LaRuSi (P4/nmm) by r2SCAN -> volumetric mass density 6.86 g/cc, decomposition energy (negative if stable) -32 meV atom⁻¹, cohesion energy 5.81 eV atom⁻¹, electronic density of states at the Fermi level N(EF) 0.73 per eV per atom
Mg2ZnO3 (P-3m1) by r2SCAN -> volumetric mass density 4.77 g/cc, decomposition energy (negative if stable) 33 meV atom⁻¹, cohesion energy 4.73 eV atom⁻¹
D022 WNi3 by r2SCAN -> volumetric mass density 12.89 g/cc, cohesion energy 5.52 eV atom⁻¹, electronic density of states at the Fermi level N(EF) 0.68 per eV per atom
rock salt HfC (Fm-3m) by r2SCAN -> volumetric mass density 12.66 g/cc, decomposition energy (negative if stable) -79 meV atom⁻¹, cohesion energy 8.07 eV atom⁻¹, electronic density of states at the Fermi level N(EF) 0.12 per eV per atom; vs expt.: density 12.7 g/cm³ (ceramic, 298 K), cohesive energy 8.05 eV per atom (cubic, atomization energy from thermochemical data at 298 K)
ScAlCO (R-3m) by r2SCAN -> volumetric mass density 3.58 g/cc, decomposition energy (negative if stable) 15 meV atom⁻¹, cohesion energy 6.43 eV atom⁻¹
FeSbTe (P21/c) by r2SCAN -> volumetric mass density 8.24 g/cc, decomposition energy (negative if stable) 111 meV atom⁻¹, cohesion energy 3.14 eV atom⁻¹; vs expt.: density 7.97 g/cm³ (arsenopyrite type, 298 K, X-ray density)
Cu3Sn (P63/mmc) by r2SCAN -> volumetric mass density 9.15 g/cc, decomposition energy (negative if stable) 26 meV atom⁻¹, cohesion energy 3.71 eV atom⁻¹, electronic density of states at the Fermi level N(EF) 0.24 per eV per atom; vs expt.: Cu3Sn (orthorhombic Cu3Ti type, Pmmn): density 8.9 g/cm³
BaZr(BO3)2 (R-3) by r2SCAN -> volumetric mass density 4.37 g/cc, decomposition energy (negative if stable) -23 meV atom⁻¹, cohesion energy 6.89 eV atom⁻¹
Sc6Os7Al16 (Fm-3m) by r2SCAN -> volumetric mass density 7.18 g/cc, decomposition energy (negative if stable) 3 meV atom⁻¹, cohesion energy 5.43 eV atom⁻¹, electronic density of states at the Fermi level N(EF) 0.44 per eV per atom
K5Na3Ta3Nb5O24 (P1) by r2SCAN -> volumetric mass density 5.42 g/cc, decomposition energy (negative if stable) 12 meV atom⁻¹, cohesion energy 6.10 eV atom⁻¹
HfTaN3 (Pnma) by r2SCAN -> volumetric mass density 12.62 g/cc, decomposition energy (negative if stable) 68 meV atom⁻¹, cohesion energy 7.22 eV atom⁻¹
Ag2InGaS4 (I-4) by r2SCAN -> volumetric mass density 4.76 g/cc, decomposition energy (negative if stable) 0 meV atom⁻¹, cohesion energy 3.45 eV atom⁻¹